## Lu₂InN₃ (P3̄m1, trigonal)
TPSS results
calculated band gap: 1.12 eV

## PtCuAl (P3m1)
DFT-r2SCAN results
formation enthalpy: -0.37 eV atom⁻¹